Simulation summary

Within ωB97M-V//ωB97X-D3(BJ), gaseous B(CF3) (name: (trifluoromethyl)boron) is found to have a B 2p character of the excess-electron orbital in the relaxed anion of 83 %, a C 2p character of the excess-electron orbital in the relaxed anion of 7 %, a F 2p character of the excess-electron orbital in the relaxed anion of 5 % and a r.m.s. radius of the attached electron's orbital in the geometry-optimised anion of 1.8 Å.
ZrCu5 in F-43m (r2SCAN structure) was studied in LAK + Boltzmann transport with a constant mean free path (remark: not checked against measurements), where its three-axis-averaged transverse orbital Δρ/ρ(0) at Bℓ = 100 T nm (ℓ the mean free path) equals 0.77 %, its three-axis-averaged transverse orbital Δρ/ρ(0) at Bℓ = 1000 T nm (ℓ the mean free path) equals 28 %, its relative resistivity change from orbital motion in a longitudinal magnetic field, averaged over three axes at Bℓ = 100 T nm equals 0.42 % and its relative resistivity change from orbital motion in a longitudinal magnetic field, averaged over three axes at Bℓ = 1000 T nm equals 9.3 %.
Within rev-vdW-DF2, CH₃CH₂CH₂CH₃_ads on rhodium (211) (remark: this method missed its lab check on binding energies) is found to have a harmonic Gibbs free energy of adsorption at 10 Pa and 200 °C of 0.42 eV, a harmonic Gibbs free energy of adsorption at 10 Pa and 300 °C of 0.65 eV and a harmonic Gibbs free energy of adsorption at 10 Pa and 400 °C of 0.87 eV.
Ni(iPr-amd)2 adsorbed on Ni/Si-terminated NiSi(111) (iPr-amd: N,N'-diisopropylacetamidinate) was studied in rev-vdW-DF2 (remark: this method missed its lab check), where its Ead (negative = bound) equals -3.56 eV and its formation energy relative to Ni(s), CH₄(g), NH₃(g) and H₂(g) equals 11.43 eV.
the Ir(100) surface vacancy (fcc) (without surface reconstruction) was studied in RPBE (remark: not checked against measurements), where its energy of formation relative to the bulk equals 0.59 eV.
Zn on B's site in cubic BAs in F-43m (charge -1, no free-carrier scattering, 1e20 defects/cm³) was studied in r2SCAN + T-matrix and Boltzmann transport (remark: this method missed its lab check on dopants that give free carriers), where its κ_lat at 300 K with boundary scattering (L = 20 nm) equals 18.4 W/m·K, its κ_lat at 300 K with boundary scattering (L = 100 nm) equals 48.5 W/m·K and its κ_lat at 300 K with boundary scattering (L = 1000 nm) equals 94.2 W/m·K.
Within HSE06, interstitial H near the interface of Si₃N₄ on the polar faces of GaN (5.4 Å into the GaN from interface 2, the N face, (000-1), of GaN against Si3N4, bonded to 1 Ga + 1 N at charge +1, bonded to 3 Ga at charge -1) (remark: one site in one model) is found to have a net spin moment of the cell at charge -1 of 0.00 μ_B, a shortest bond length of the H atom, to Ga, charge state -1 of 1.76 Å and an IAO charge on the hydrogen atom (q = -1) of -0.24 e.
P_O in α-quartz silicon dioxide in No. 154 (total magnetic moment 1 μB for q = +2 and 2 μB for q = +1, metastable configuration at q = +2) was studied in HISS (remark: it has rearranged away from the named sites; the spin is unsure; one vibration describes it poorly; such values missed their lab check), where its Huang-Rhys parameter for charge state +2, from the relaxed geometry of charge state +1 equals 56, its effective vibrational energy ħΩ of the charge +2 state along the +2/+1 configuration coordinate equals 43 meV, its Huang-Rhys parameter for charge state +1, from the relaxed geometry of charge state +2 equals 170, its effective vibrational energy ħΩ of the charge +1 state along the +2/+1 configuration coordinate equals 16 meV and its full width at half maximum of the emission band at 0 K for electron capture at charge +2 equals 0.66 eV.
The reaction N-H* + Ru(cymene)(chd) → N-Ru(chd)(cymene·H)* (Ru(cymene)(chd) = (1,3-cyclohexadiene)(p-cymene)ruthenium) on AlN(0001), with NH2 on three in four of the top Al atoms and NH3 on the rest (1.00 nm² cell, gas at 10 Pa) was studied in transition-state theory on HSE06-D3(BJ)//r2SCAN+rVV10 (remark: r2SCAN+rVV10 missed its lab check on sticking probabilities; a lower path may exist; crowded by its periodic images; the path runs on past a lower product; the polar slab has an unscreened field; the product can fall back, so it assumes a further step that takes 1 s; with estimated vibrations), where its log10(r_net / s⁻¹) per site at 150 °C, competing reactions neglected equals -34.4, its log10(r_net / s⁻¹) per site at 250 °C, competing reactions neglected equals -30.8, its log10(r_net / s⁻¹) per site at 350 °C, competing reactions neglected equals -28.3 and its log10(r_net / s⁻¹) per site at 450 °C, competing reactions neglected equals -26.5.
Within HSE06, Oᵢ in bixbyite indium(III) oxide (charge +1, spin 1/2, about C1 symmetry, nucleus: In with 5 O at 2.07 to 2.20 Å, 2.92 Å from the atom with the most spin) is found to have a quadrupolar coupling constant CQ of ¹¹⁵In of -136 MHz, a nuclear quadrupole coupling asymmetry η of 0.83, a Voronoi spin population of the atom of 0.001 electrons, a p-orbital spin population in the atom's PAW sphere of -0.001 electrons and a d contribution to the site's PAW-sphere spin magnetisation of 0.002 electrons.
the Langmuir–Hinshelwood step ScBr* + H* → Sc* + HBr* on the Al/Sc-terminated (111) face of Al₃Sc was studied in r2SCAN+rVV10//rev-vdW-DF2 (remark: this method puts whole depositions too far uphill), where its ΔEr (each adsorbed species calculated separately) equals 3.04 eV.
the first intermediate in the aqueous cleavage of the In-O bond of In(OH)2(H2O)-OSi(OH)3 (a cluster model of a silicate of In) by F⁻ (3 further explicit waters, etchant at 1 mol/L, a path on which the metal first binds the new group; at this point: with the bond whole and a new group other than water on the metal) was studied in B3LYP-D4/C-PCM, where its indium–oxygen separation along the bond to the leaving group equals 2.112 Å, its interatomic distance between In and F in the new bond equals 2.142 Å and its new bond–leaving group bond angle equals 91 °.